* LiRbSeO4 (No. 216): r2SCAN V/N 19 Å^3/atom
* Pt3Ag5 (R-3m): r2SCAN lattice parameter a 5.644 Å, c-axis lattice parameter 14.17 Å, D_calc 14.33 g/cc, avg. NN distance rNN 2.822 Å
* TiScP2 (No. 166), at 20 GPa: PBEsol (remark: without LO-TO splitting) highest Γ-point phonon frequency 463 cm-1
* Ge5SSe2Te2 (Cm): HSE06 V/N 25 Å^3/atom